{"compound": "Y2IrGa intermetallic", "space_group": "P4/mmm", "system": "neutral vacancy on the Ir sublattice (VIr), supercell of 32 atoms", "method": "r²SCAN", "electronic density of states near the Fermi level (within about 0.4 eV) [states/eV per atom]": 0.485}
{"compound": "Mg2RuGa3", "space_group": "R-3m", "system": "neutral Mg vacancy, 24-atom cell", "method": "HISS", "electronic density of states near the Fermi level (within about 0.4 eV) [states/eV per atom]": 0.317}
{"compound": "Ni5Al3 intermetallic", "space_group": "Cmmm", "system": "Zn-on-Ni substitution (ZnNi) (next to 4 Al and 8 Ni), 1 out of 20", "method": "TASK", "electronic density of states near the Fermi level (within about 0.4 eV) [states/eV per atom]": 0.442}
{"compound": "HfZrCS", "space_group": "P-6m2", "system": "F-on-C substitution (FC), 1 out of 8", "method": "r2SCAN+SOC", "electronic density of states near the Fermi level (within about 0.4 eV) [states/eV per atom]": 0.286}